Relaxed structures from a DFT study of these cases:
- a 2-atom W cluster on bare monoclinic ZrO2(-111)
- a single W adatom on bare monoclinic ZrO2(-111)
- a 3-atom W cluster on bare monoclinic ZrO2(-111)
- a 4-atom W cluster on bare monoclinic ZrO2(-111)
- a 5-atom W cluster on bare monoclinic ZrO2(-111)
- a 6-atom W cluster on bare monoclinic ZrO2(-111)

They can include metastable forms and reference structures, such as a clean host or a free molecule. Learned potentials proposed many of the starting structures, and made any amorphous part.

A slab (O72W3Zr36), relaxed in r2SCAN+rVV10 with the first 36 atoms held:
111
Lattice="11.9703 0 0 -4.9808 11.1149 0 0 0 27.3" pbc="T T F"
O 8.003 3.232 2
O 2.352 6.937 2
O -3.298 10.642 2
O 10.682 0.442 2.446
O 5.032 4.147 2.446
O -0.619 7.852 2.446
O 4.436 0.532 2.537
O -1.214 4.237 2.537
O 5.106 7.942 2.537
O 8.232 0.659 2.926
Zr 9.528 2.347 2.899
O 2.582 4.364 2.926
Zr 3.877 6.052 2.899
O -3.069 8.069 2.926
Zr -1.773 9.757 2.899
O 1.8 2.027 3.142
O 8.12 5.732 3.142
O 2.47 9.437 3.142
Zr 3.832 2.599 3.155
Zr -1.819 6.304 3.155
Zr 4.501 10.009 3.155
Zr 6.307 0.128 3.431
Zr 0.589 0.353 3.428
Zr 0.657 3.833 3.431
Zr 6.909 4.058 3.428
Zr 6.976 7.538 3.431
Zr 1.258 7.762 3.428
O 5.876 2.143 3.948
O 0.226 5.848 3.948
O 6.546 9.553 3.948
O -0.562 2.257 4.149
O 5.758 5.962 4.149
O 0.108 9.667 4.149
O 8.593 3.098 4.498
O 2.943 6.803 4.498
O -2.708 10.508 4.498
O 3.783 2.956 5.14
O -1.883 6.658 5.145
O 4.431 10.365 5.126
O 6.696 0.225 5.512
O 1.042 3.919 5.507
O 7.359 7.591 5.521
O 0.236 0.317 5.732
O 6.578 4.019 5.733
O 0.908 7.711 5.739
Zr -0.117 5.777 6.048
Zr 5.547 2.064 6.051
Zr 6.216 9.483 6.069
O 4.255 0.48 6.199
O -1.4 4.174 6.199
Zr -0.281 2.294 6.293
Zr 6.043 5.99 6.305
O 4.934 7.865 6.266
Zr 0.397 9.714 6.294
Zr 8.622 3.613 6.512
Zr 2.956 7.311 6.504
Zr -2.692 10.999 6.506
O 9.744 1.746 6.63
O 4.07 5.428 6.558
O -1.543 9.133 6.607
Zr 2.808 3.844 6.738
Zr 8.457 0.124 6.761
Zr -2.85 7.56 6.773
O 1.784 1.894 7.049
O 8.094 5.595 7.135
O 2.438 9.3 7.072
O -3.982 9.398 7.241
O 7.307 2.006 7.312
O 1.629 5.664 7.301
O 5.173 10.354 7.607
O 4.602 2.984 7.671
O -1.079 6.627 7.683
O -0.199 2.868 8.34
O 0.427 10.25 8.312
O 6 6.285 8.387
O 2.649 0.012 8.643
O 3.213 7.298 8.622
O 8.932 3.669 8.683
O 8.097 0.058 8.887
O 2.484 3.74 8.851
O -3.186 7.447 8.863
O 0.125 0.209 9.349
Zr 1.559 1.798 9.27
Zr 7.7 2.086 9.396
Zr 7.804 5.562 9.383
Zr 1.995 5.724 9.383
Zr 2.037 9.244 9.371
O 6.279 8.854 9.51
Zr -3.558 9.499 9.456
Zr 4.563 3.329 9.653
Zr -1.138 6.999 9.664
O 0.891 7.526 9.666
Zr 5.094 10.636 9.654
Zr 4.974 7.223 9.835
O 5.785 1.569 9.852
Zr -1.187 3.483 9.924
O 6.612 3.931 9.863
Zr -0.527 10.983 9.933
O 0.142 5.141 10.011
O -1.534 9.016 10.106
O 9.549 1.694 10.3
O 3.884 5.377 10.301
O 3.898 9.062 10.333
O 3.374 1.825 10.359
O -2.342 5.435 10.393
O 1.016 10.098 10.817
O 0.308 2.315 10.898
O 6.745 6.758 10.942
W 0.306 0.231 11.518
W 6.999 8.735 11.558
W -3.404 9.999 12.841

A slab (O72W3Zr36, net moment 2 μB), relaxed in r2SCAN+rVV10 with the first 36 atoms held:
111
Lattice="11.9703 0 0 -4.9808 11.1149 0 0 0 27.3" pbc="T T F"
O 8.003 3.232 2
O 2.352 6.937 2
O -3.298 10.642 2
O 10.682 0.442 2.446
O 5.032 4.147 2.446
O -0.619 7.852 2.446
O 4.436 0.532 2.537
O -1.214 4.237 2.537
O 5.106 7.942 2.537
O 8.232 0.659 2.926
Zr 9.528 2.347 2.899
O 2.582 4.364 2.926
Zr 3.877 6.052 2.899
O -3.069 8.069 2.926
Zr -1.773 9.757 2.899
O 1.8 2.027 3.142
O 8.12 5.732 3.142
O 2.47 9.437 3.142
Zr 3.832 2.599 3.155
Zr -1.819 6.304 3.155
Zr 4.501 10.009 3.155
Zr 6.307 0.128 3.431
Zr 0.589 0.353 3.428
Zr 0.657 3.833 3.431
Zr 6.909 4.058 3.428
Zr 6.976 7.538 3.431
Zr 1.258 7.762 3.428
O 5.876 2.143 3.948
O 0.226 5.848 3.948
O 6.546 9.553 3.948
O -0.562 2.257 4.149
O 5.758 5.962 4.149
O 0.108 9.667 4.149
O 8.593 3.098 4.498
O 2.943 6.803 4.498
O -2.708 10.508 4.498
O 3.775 2.954 5.146
O -1.88 6.657 5.13
O 4.423 10.354 5.133
O 6.691 0.207 5.511
O 1.05 3.911 5.525
O 7.354 7.594 5.508
O 0.232 0.318 5.728
O 6.567 4.019 5.736
O 0.931 7.727 5.734
Zr 5.531 2.065 6.05
Zr -0.12 5.786 6.062
Zr 6.232 9.476 6.056
O 4.253 0.483 6.248
O -1.401 4.165 6.193
Zr -0.275 2.29 6.291
Zr 6.042 6.003 6.295
O 4.934 7.872 6.253
Zr 0.397 9.713 6.308
Zr 8.622 3.602 6.49
Zr 2.97 7.303 6.507
Zr -2.712 10.991 6.524
O 9.727 1.724 6.596
O 4.086 5.428 6.599
O -1.534 9.151 6.587
Zr 8.444 0.129 6.748
Zr 2.795 3.832 6.763
Zr -2.82 7.584 6.761
O 1.788 1.877 7.099
O 8.079 5.603 7.102
O 2.444 9.283 7.127
O -3.996 9.398 7.214
O 7.28 1.974 7.299
O 1.664 5.708 7.309
O -1.065 6.63 7.635
O 5.179 10.365 7.632
O 4.599 2.974 7.69
O -0.252 2.786 8.317
O 0.455 10.233 8.342
O 6.022 6.411 8.408
O 8.88 3.623 8.605
O 3.287 7.371 8.689
O -2.366 10.993 8.688
O -3.098 7.478 8.819
O 8.081 0.055 8.887
O 2.48 3.79 8.856
Zr 7.822 5.503 9.266
Zr 2.075 9.213 9.344
Zr 1.407 1.807 9.381
Zr 7.68 2.081 9.373
Zr 2.043 5.762 9.393
O 0.135 0.185 9.514
Zr -3.632 9.467 9.595
Zr 5.144 10.714 9.608
Zr 4.528 3.398 9.655
Zr -1.148 6.842 9.734
O 0.936 7.542 9.721
O 6.299 8.941 9.688
Zr 4.36 0.074 9.82
O 6.577 3.958 9.763
Zr -1.194 3.475 9.931
O 0.142 5.155 9.882
Zr 5.12 7.318 9.927
O 5.791 1.608 9.974
O 9.533 1.675 10.272
O 3.309 1.878 10.318
O 3.949 5.405 10.324
O 9.564 5.252 10.352
O 3.906 9.162 10.397
O 0.334 2.598 10.835
O 7.052 6.711 10.925
O 0.745 9.976 10.941
W -0.833 8.937 11.574
W -3.263 7.579 11.792
O -1.348 7.1 12.02
W -2.927 9.866 12.232

A slab (O72W3Zr36), relaxed in PBEsol with the first 36 atoms held:
111
Lattice="11.9703 0 0 -4.9808 11.1149 0 0 0 27.3" pbc="T T F"
O 8.003 3.232 2
O 2.352 6.937 2
O -3.298 10.642 2
O 10.682 0.442 2.446
O 5.032 4.147 2.446
O -0.619 7.852 2.446
O 4.436 0.532 2.537
O -1.214 4.237 2.537
O 5.106 7.942 2.537
O 8.232 0.659 2.926
Zr 9.528 2.347 2.899
O 2.582 4.364 2.926
Zr 3.877 6.052 2.899
O -3.069 8.069 2.926
Zr -1.773 9.757 2.899
O 1.8 2.027 3.142
O 8.12 5.732 3.142
O 2.47 9.437 3.142
Zr 3.832 2.599 3.155
Zr -1.819 6.304 3.155
Zr 4.501 10.009 3.155
Zr 6.307 0.128 3.431
Zr 0.589 0.353 3.428
Zr 0.657 3.833 3.431
Zr 6.909 4.058 3.428
Zr 6.976 7.538 3.431
Zr 1.258 7.762 3.428
O 5.876 2.143 3.948
O 0.226 5.848 3.948
O 6.546 9.553 3.948
O -0.562 2.257 4.149
O 5.758 5.962 4.149
O 0.108 9.667 4.149
O 8.593 3.098 4.498
O 2.943 6.803 4.498
O -2.708 10.508 4.498
O 3.781 2.944 5.134
O -1.881 6.656 5.134
O 4.428 10.375 5.13
O 6.703 0.218 5.511
O 1.039 3.916 5.501
O 7.348 7.586 5.505
O 0.237 0.33 5.715
O 6.578 4.013 5.726
O 0.913 7.715 5.729
Zr 5.557 2.051 6.035
Zr -0.122 5.768 6.037
Zr 6.185 9.487 6.06
O 4.263 0.476 6.194
O -1.404 4.175 6.193
O 4.916 7.862 6.227
Zr -0.276 2.295 6.292
Zr 6.046 5.993 6.274
Zr 0.405 9.716 6.288
Zr 8.614 3.611 6.506
Zr 2.949 7.311 6.494
Zr -2.693 11.013 6.478
O 9.749 1.746 6.637
O 4.069 5.427 6.563
O -1.541 9.133 6.603
Zr 2.809 3.841 6.729
Zr -2.849 7.557 6.738
Zr 8.486 0.112 6.801
O 1.788 1.892 7.051
O 8.086 5.606 7.114
O 2.432 9.305 7.084
O -3.979 9.405 7.16
O 7.313 1.991 7.301
O 1.621 5.656 7.281
O 4.596 2.975 7.648
O 5.178 10.314 7.64
O -1.082 6.633 7.666
O -0.202 2.869 8.333
O 6.007 6.355 8.33
O 0.409 10.22 8.317
O 3.174 7.293 8.598
O -2.316 11.093 8.621
O 8.907 3.688 8.651
O 2.483 3.751 8.841
O -3.164 7.487 8.836
O 8.098 0.056 8.932
O 0.129 0.23 9.316
Zr 1.566 1.816 9.286
Zr 1.968 5.737 9.346
Zr -3.552 9.521 9.332
Zr 7.697 2.096 9.375
Zr 7.755 5.593 9.375
Zr 2.061 9.243 9.362
Zr 4.559 3.329 9.613
O 6.414 8.861 9.609
Zr -1.148 7 9.65
O 0.871 7.547 9.654
O 6.585 3.944 9.797
Zr 4.949 7.16 9.816
Zr 5.136 10.658 9.774
O 5.783 1.574 9.856
Zr -1.243 3.535 9.869
Zr -0.506 11.003 9.922
O 0.108 5.186 9.977
O 3.392 1.825 10.322
O 9.502 1.788 10.314
O 3.865 5.386 10.268
O -2.365 5.457 10.342
O -1.608 9.017 10.303
O 3.946 8.975 10.333
O 1.026 10.102 10.8
O 0.23 2.43 10.909
O 6.649 6.672 10.885
W 0.172 0.445 11.349
W 6.734 8.809 11.614
W -3.247 9.785 11.915

A slab (O72W3Zr36), relaxed in rev-vdW-DF2 with the first 36 atoms held:
111
Lattice="11.9703 0 0 -4.9808 11.1149 0 0 0 27.3" pbc="T T F"
O 8.003 3.232 2
O 2.352 6.937 2
O -3.298 10.642 2
O 10.682 0.442 2.446
O 5.032 4.147 2.446
O -0.619 7.852 2.446
O 4.436 0.532 2.537
O -1.214 4.237 2.537
O 5.106 7.942 2.537
O 8.232 0.659 2.926
Zr 9.528 2.347 2.899
O 2.582 4.364 2.926
Zr 3.877 6.052 2.899
O -3.069 8.069 2.926
Zr -1.773 9.757 2.899
O 1.8 2.027 3.142
O 8.12 5.732 3.142
O 2.47 9.437 3.142
Zr 3.832 2.599 3.155
Zr -1.819 6.304 3.155
Zr 4.501 10.009 3.155
Zr 6.307 0.128 3.431
Zr 0.589 0.353 3.428
Zr 0.657 3.833 3.431
Zr 6.909 4.058 3.428
Zr 6.976 7.538 3.431
Zr 1.258 7.762 3.428
O 5.876 2.143 3.948
O 0.226 5.848 3.948
O 6.546 9.553 3.948
O -0.562 2.257 4.149
O 5.758 5.962 4.149
O 0.108 9.667 4.149
O 8.593 3.098 4.498
O 2.943 6.803 4.498
O -2.708 10.508 4.498
O 3.778 2.947 5.15
O -1.883 6.663 5.15
O 4.427 10.382 5.146
O 6.708 0.22 5.527
O 1.046 3.917 5.516
O 7.355 7.591 5.521
O 0.234 0.327 5.738
O 6.573 4.01 5.747
O 0.909 7.713 5.752
Zr 5.559 2.055 6.058
Zr -0.12 5.773 6.059
Zr 6.187 9.492 6.085
O 4.258 0.476 6.215
O -1.406 4.176 6.207
O 4.915 7.862 6.241
Zr -0.276 2.297 6.317
Zr 6.046 5.995 6.298
Zr 0.406 9.718 6.314
Zr 8.613 3.607 6.528
Zr 2.949 7.306 6.515
Zr -2.694 11.006 6.502
O 4.069 5.422 6.582
O -1.541 9.129 6.632
O 9.75 1.741 6.663
Zr 8.486 0.103 6.832
Zr 2.807 3.832 6.758
Zr -2.853 7.548 6.771
O 1.787 1.888 7.086
O 8.089 5.605 7.139
O 2.435 9.302 7.114
O -3.986 9.401 7.214
O 7.307 1.987 7.34
O 1.614 5.652 7.321
O 4.601 2.967 7.694
O -1.082 6.619 7.711
O 5.185 10.304 7.685
O -0.213 2.866 8.377
O 6.003 6.352 8.371
O 0.407 10.219 8.361
O 3.192 7.29 8.632
O 8.912 3.688 8.687
O -2.321 11.092 8.667
O 2.483 3.749 8.887
O -3.169 7.483 8.889
O 8.103 0.052 8.982
Zr 1.558 1.816 9.341
O 0.125 0.228 9.385
Zr 7.694 2.092 9.428
Zr 7.755 5.59 9.43
Zr 1.968 5.735 9.399
Zr 2.065 9.245 9.418
Zr -3.56 9.519 9.398
Zr 4.554 3.326 9.675
Zr -1.149 6.997 9.706
O 0.872 7.55 9.697
O 6.409 8.854 9.691
Zr 5.138 10.652 9.848
O 5.779 1.566 9.912
Zr -1.248 3.535 9.933
O 6.583 3.941 9.859
Zr 4.95 7.159 9.877
O 0.111 5.183 10.043
Zr -0.51 10.997 9.982
O 3.859 5.384 10.347
O 3.381 1.824 10.404
O 9.493 1.792 10.392
O -2.371 5.451 10.421
O -1.603 9.017 10.352
O 3.932 8.967 10.421
O 1.027 10.094 10.871
O 0.236 2.438 10.979
O 6.657 6.655 10.951
W 0.179 0.446 11.443
W 6.753 8.794 11.732
W -3.231 9.776 12.02

A slab (O72W3Zr36), relaxed in PBEsol with the first 36 atoms held:
111
Lattice="11.9703 0 0 -4.9808 11.1149 0 0 0 27.3" pbc="T T F"
O 8.003 3.232 2
O 2.352 6.937 2
O -3.298 10.642 2
O 10.682 0.442 2.446
O 5.032 4.147 2.446
O -0.619 7.852 2.446
O 4.436 0.532 2.537
O -1.214 4.237 2.537
O 5.106 7.942 2.537
O 8.232 0.659 2.926
Zr 9.528 2.347 2.899
O 2.582 4.364 2.926
Zr 3.877 6.052 2.899
O -3.069 8.069 2.926
Zr -1.773 9.757 2.899
O 1.8 2.027 3.142
O 8.12 5.732 3.142
O 2.47 9.437 3.142
Zr 3.832 2.599 3.155
Zr -1.819 6.304 3.155
Zr 4.501 10.009 3.155
Zr 6.307 0.128 3.431
Zr 0.589 0.353 3.428
Zr 0.657 3.833 3.431
Zr 6.909 4.058 3.428
Zr 6.976 7.538 3.431
Zr 1.258 7.762 3.428
O 5.876 2.143 3.948
O 0.226 5.848 3.948
O 6.546 9.553 3.948
O -0.562 2.257 4.149
O 5.758 5.962 4.149
O 0.108 9.667 4.149
O 8.593 3.098 4.498
O 2.943 6.803 4.498
O -2.708 10.508 4.498
O 3.78 2.95 5.133
O -1.885 6.652 5.138
O 4.428 10.359 5.119
O 6.693 0.224 5.503
O 1.039 3.919 5.5
O 7.355 7.591 5.515
O 0.236 0.315 5.718
O 6.579 4.018 5.723
O 0.909 7.709 5.728
Zr 5.542 2.057 6.036
Zr -0.122 5.771 6.034
Zr 6.211 9.477 6.055
O 4.254 0.478 6.189
O -1.401 4.171 6.194
Zr -0.279 2.294 6.279
Zr 6.045 5.993 6.296
O 4.928 7.862 6.254
Zr 0.398 9.714 6.28
Zr 8.617 3.608 6.5
Zr 2.95 7.308 6.497
Zr -2.699 10.996 6.495
O 9.743 1.746 6.617
O 4.071 5.427 6.556
O -1.543 9.132 6.589
Zr 2.807 3.846 6.73
Zr 8.458 0.127 6.752
Zr -2.848 7.568 6.763
O 1.78 1.892 7.034
O 8.092 5.592 7.124
O 2.431 9.298 7.061
O -3.98 9.398 7.226
O 7.308 2.005 7.295
O 1.63 5.661 7.286
O 4.598 2.985 7.649
O 5.17 10.357 7.582
O -1.08 6.634 7.661
O -0.201 2.861 8.323
O 0.421 10.249 8.292
O 6.001 6.292 8.369
O 2.647 0.006 8.619
O 3.201 7.298 8.612
O 8.93 3.668 8.666
O 2.479 3.732 8.834
O -3.185 7.447 8.842
O 8.089 0.058 8.866
Zr 1.559 1.787 9.246
O 0.115 0.199 9.309
Zr 7.806 5.554 9.345
Zr 2.029 9.237 9.345
Zr 7.698 2.086 9.37
Zr 1.993 5.721 9.36
Zr -3.562 9.506 9.434
O 6.278 8.846 9.475
Zr 4.559 3.32 9.623
Zr -1.145 6.997 9.636
O 0.882 7.521 9.643
Zr 5.085 10.633 9.628
O 5.785 1.569 9.842
O 6.604 3.931 9.82
Zr 4.966 7.222 9.816
Zr -1.19 3.479 9.894
Zr -0.53 10.978 9.905
O 0.14 5.137 9.99
O -1.548 9.018 10.093
O 9.544 1.697 10.267
O 3.375 1.811 10.326
O 3.883 5.37 10.264
O 3.897 9.063 10.297
O -2.338 5.434 10.352
O 1.006 10.086 10.787
O 0.297 2.296 10.875
O 6.762 6.746 10.92
W 0.285 0.235 11.451
W 6.951 8.695 11.502
W -3.534 9.971 12.83

A slab (O72W3Zr36), relaxed in rev-vdW-DF2 with the first 36 atoms held:
111
Lattice="11.9703 0 0 -4.9808 11.1149 0 0 0 27.3" pbc="T T F"
O 8.003 3.232 2
O 2.352 6.937 2
O -3.298 10.642 2
O 10.682 0.442 2.446
O 5.032 4.147 2.446
O -0.619 7.852 2.446
O 4.436 0.532 2.537
O -1.214 4.237 2.537
O 5.106 7.942 2.537
O 8.232 0.659 2.926
Zr 9.528 2.347 2.899
O 2.582 4.364 2.926
Zr 3.877 6.052 2.899
O -3.069 8.069 2.926
Zr -1.773 9.757 2.899
O 1.8 2.027 3.142
O 8.12 5.732 3.142
O 2.47 9.437 3.142
Zr 3.832 2.599 3.155
Zr -1.819 6.304 3.155
Zr 4.501 10.009 3.155
Zr 6.307 0.128 3.431
Zr 0.589 0.353 3.428
Zr 0.657 3.833 3.431
Zr 6.909 4.058 3.428
Zr 6.976 7.538 3.431
Zr 1.258 7.762 3.428
O 5.876 2.143 3.948
O 0.226 5.848 3.948
O 6.546 9.553 3.948
O -0.562 2.257 4.149
O 5.758 5.962 4.149
O 0.108 9.667 4.149
O 8.593 3.098 4.498
O 2.943 6.803 4.498
O -2.708 10.508 4.498
O 3.777 2.953 5.148
O 4.426 10.364 5.135
O -1.887 6.659 5.153
O 6.698 0.225 5.519
O 1.045 3.92 5.514
O 7.362 7.593 5.53
O 0.233 0.314 5.741
O 6.574 4.016 5.744
O 0.905 7.708 5.75
Zr 5.545 2.062 6.059
Zr -0.12 5.776 6.057
Zr 6.212 9.481 6.077
O 4.251 0.477 6.211
O -1.404 4.172 6.21
Zr -0.279 2.296 6.304
Zr 6.045 5.993 6.319
O 4.928 7.862 6.273
Zr 0.399 9.716 6.308
Zr 8.615 3.604 6.523
Zr 2.949 7.303 6.518
Zr -2.7 10.991 6.519
O 9.743 1.741 6.643
O 4.07 5.423 6.574
O -1.544 9.127 6.616
Zr 8.458 0.118 6.782
Zr 2.806 3.838 6.759
Zr -2.852 7.556 6.796
O 1.78 1.889 7.067
O 2.436 9.296 7.091
O 8.094 5.59 7.152
O 7.301 2.001 7.336
O 1.623 5.657 7.325
O -3.989 9.394 7.269
O 5.172 10.34 7.63
O 4.604 2.978 7.695
O -1.079 6.619 7.709
O 0.417 10.241 8.338
O -0.211 2.858 8.366
O 5.994 6.281 8.408
O 3.216 7.295 8.646
O 2.65 0.005 8.661
O 8.932 3.667 8.705
O 8.094 0.052 8.916
O 2.479 3.729 8.879
O -3.187 7.442 8.894
Zr 1.552 1.786 9.297
O 0.106 0.202 9.373
Zr 7.697 2.081 9.425
Zr 7.804 5.551 9.406
Zr 1.993 5.718 9.414
Zr 2.035 9.239 9.403
O 6.284 8.84 9.546
Zr -3.569 9.503 9.492
Zr 4.555 3.316 9.685
Zr -1.145 6.992 9.697
O 0.886 7.522 9.694
Zr 5.093 10.632 9.69
O 5.78 1.557 9.889
O 6.603 3.926 9.889
Zr 4.969 7.213 9.875
Zr -1.19 3.476 9.962
Zr -0.535 10.972 9.969
O 0.142 5.135 10.058
O -1.548 9.014 10.168
O 9.539 1.693 10.344
O 3.876 5.367 10.345
O 3.364 1.81 10.407
O -2.344 5.426 10.436
O 3.898 9.054 10.379
O 0.307 2.301 10.94
O 1.014 10.086 10.859
O 6.757 6.729 10.984
W 0.328 0.218 11.556
W 6.981 8.695 11.607
W -3.466 9.95 12.933

A slab (O72W4Zr36), relaxed in r2SCAN+rVV10 with the first 36 atoms held:
112
Lattice="11.9703 0 0 -4.9808 11.1149 0 0 0 27.3" pbc="T T F"
O 8.003 3.232 2
O 2.352 6.937 2
O -3.298 10.642 2
O 10.682 0.442 2.446
O 5.032 4.147 2.446
O -0.619 7.852 2.446
O 4.436 0.532 2.537
O -1.214 4.237 2.537
O 5.106 7.942 2.537
O 8.232 0.659 2.926
Zr 9.528 2.347 2.899
O 2.582 4.364 2.926
Zr 3.877 6.052 2.899
O -3.069 8.069 2.926
Zr -1.773 9.757 2.899
O 1.8 2.027 3.142
O 8.12 5.732 3.142
O 2.47 9.437 3.142
Zr 3.832 2.599 3.155
Zr -1.819 6.304 3.155
Zr 4.501 10.009 3.155
Zr 6.307 0.128 3.431
Zr 0.589 0.353 3.428
Zr 0.657 3.833 3.431
Zr 6.909 4.058 3.428
Zr 6.976 7.538 3.431
Zr 1.258 7.762 3.428
O 5.876 2.143 3.948
O 0.226 5.848 3.948
O 6.546 9.553 3.948
O -0.562 2.257 4.149
O 5.758 5.962 4.149
O 0.108 9.667 4.149
O 8.593 3.098 4.498
O 2.943 6.803 4.498
O -2.708 10.508 4.498
O 3.768 2.929 5.147
O -1.865 6.654 5.142
O 4.411 10.339 5.116
O 6.675 0.219 5.497
O 1.054 3.919 5.521
O 7.353 7.58 5.516
O 0.246 0.321 5.719
O 6.569 4.009 5.734
O 0.919 7.708 5.734
Zr 5.535 2.069 6.046
Zr -0.1 5.778 6.054
Zr 6.211 9.476 6.069
O -1.387 4.182 6.196
O 4.275 0.466 6.298
Zr -0.278 2.285 6.285
Zr 6.044 5.985 6.311
O 4.933 7.868 6.287
Zr 0.399 9.697 6.299
Zr 8.634 3.604 6.485
Zr 2.966 7.318 6.52
Zr -2.685 10.983 6.525
O 9.726 1.762 6.567
O 4.058 5.436 6.558
O -1.537 9.116 6.569
Zr 8.442 0.132 6.721
Zr 2.806 3.841 6.761
Zr -2.836 7.55 6.755
O 1.797 1.87 7.09
O 8.13 5.589 7.075
O 2.426 9.31 7.071
O -3.963 9.391 7.176
O 7.295 1.975 7.294
O 1.658 5.706 7.329
O 5.209 10.517 7.531
O 4.6 3.008 7.666
O -1.046 6.642 7.69
O -0.224 2.826 8.315
O 6.019 6.164 8.379
O 0.346 10.058 8.389
O 8.895 3.632 8.64
O 3.249 7.411 8.728
O -2.421 10.974 8.711
O -3.157 7.404 8.849
O 2.467 3.744 8.861
O 3.085 11.108 8.865
O 6.169 8.794 9.048
Zr 1.499 1.802 9.315
Zr 7.826 5.445 9.28
Zr 7.654 2.052 9.362
Zr 2.046 5.76 9.407
Zr 2.01 9.253 9.424
Zr -3.818 9.38 9.41
O 0.114 0.212 9.503
Zr 4.535 3.318 9.647
Zr 5.099 10.739 9.563
Zr -1.13 6.925 9.683
O 5.724 1.489 9.773
O 6.601 3.826 9.843
O 0.89 7.531 9.769
Zr -1.161 3.464 9.932
O 0.149 5.161 9.942
Zr 5.123 7.277 9.884
Zr -0.593 10.971 9.959
O 9.529 1.663 10.214
O 3.332 1.786 10.342
O 3.909 5.351 10.282
O -2.312 5.369 10.36
O -1.697 8.971 10.464
O 4.06 9.18 10.607
O 0.308 2.421 10.844
O 6.848 6.429 10.862
O 0.99 10.105 10.861
W -4.64 10.803 11.633
W 7.267 8.02 12.008
W -2.79 9.395 12.172
W 5.442 9.454 12.225

A slab (O72W4Zr36), relaxed in r2SCAN+rVV10 with the first 36 atoms held:
112
Lattice="11.9703 0 0 -4.9808 11.1149 0 0 0 27.3" pbc="T T F"
O 8.003 3.232 2
O 2.352 6.937 2
O -3.298 10.642 2
O 10.682 0.442 2.446
O 5.032 4.147 2.446
O -0.619 7.852 2.446
O 4.436 0.532 2.537
O -1.214 4.237 2.537
O 5.106 7.942 2.537
O 8.232 0.659 2.926
Zr 9.528 2.347 2.899
O 2.582 4.364 2.926
Zr 3.877 6.052 2.899
O -3.069 8.069 2.926
Zr -1.773 9.757 2.899
O 1.8 2.027 3.142
O 8.12 5.732 3.142
O 2.47 9.437 3.142
Zr 3.832 2.599 3.155
Zr -1.819 6.304 3.155
Zr 4.501 10.009 3.155
Zr 6.307 0.128 3.431
Zr 0.589 0.353 3.428
Zr 0.657 3.833 3.431
Zr 6.909 4.058 3.428
Zr 6.976 7.538 3.431
Zr 1.258 7.762 3.428
O 5.876 2.143 3.948
O 0.226 5.848 3.948
O 6.546 9.553 3.948
O -0.562 2.257 4.149
O 5.758 5.962 4.149
O 0.108 9.667 4.149
O 8.593 3.098 4.498
O 2.943 6.803 4.498
O -2.708 10.508 4.498
O 3.766 2.928 5.148
O -1.862 6.656 5.146
O 4.408 10.343 5.111
O 6.677 0.219 5.498
O 1.054 3.919 5.526
O 7.349 7.57 5.513
O 0.247 0.33 5.719
O 6.572 4.013 5.736
O 0.921 7.705 5.739
Zr 5.538 2.07 6.045
Zr -0.103 5.784 6.064
Zr 6.205 9.476 6.069
O -1.384 4.185 6.202
O 4.283 0.466 6.301
Zr -0.278 2.286 6.29
Zr 6.042 5.99 6.313
O 4.927 7.865 6.278
Zr 0.407 9.696 6.3
Zr 8.635 3.608 6.481
Zr 2.967 7.315 6.525
Zr -2.679 10.98 6.508
O 9.73 1.768 6.575
O 4.053 5.433 6.555
O -1.524 9.117 6.565
Zr 8.444 0.132 6.721
Zr 2.807 3.844 6.761
Zr -2.834 7.558 6.756
O 1.803 1.864 7.093
O 8.137 5.597 7.075
O 2.428 9.306 7.078
O -3.946 9.387 7.124
O 7.299 1.984 7.29
O 1.655 5.7 7.342
O 5.194 10.506 7.521
O 4.6 3.006 7.667
O -1.052 6.643 7.714
O -0.207 2.835 8.334
O 6.012 6.167 8.376
O 0.346 10.05 8.396
O 8.915 3.644 8.637
O 3.254 7.401 8.74
O -2.429 10.978 8.703
O 2.466 3.729 8.87
O -3.162 7.452 8.861
O 3.065 11.112 8.867
O 6.164 8.781 9.012
Zr 1.552 1.772 9.289
Zr 7.826 5.46 9.256
O 0.072 0.222 9.389
Zr 7.649 2.053 9.359
Zr 2.042 5.753 9.419
Zr 2.037 9.237 9.434
Zr -3.873 9.434 9.393
Zr 4.547 3.32 9.647
Zr 5.078 10.739 9.571
Zr -1.143 6.969 9.714
O 5.731 1.485 9.792
O 6.61 3.83 9.827
O 0.885 7.525 9.765
Zr -1.188 3.491 9.906
Zr 5.135 7.293 9.916
O 0.154 5.144 9.989
Zr -0.572 10.934 9.964
O 9.512 1.69 10.215
O 3.349 1.775 10.343
O 3.91 5.338 10.287
O -2.312 5.386 10.347
O -1.71 8.992 10.576
O 4.033 9.179 10.627
O 6.84 6.402 10.829
O 0.262 2.339 10.907
O 1.005 10.1 10.861
W 0.219 0.262 11.521
W -3.354 9.35 11.927
W 5.767 9.484 12.039
W 7.083 7.615 12.389
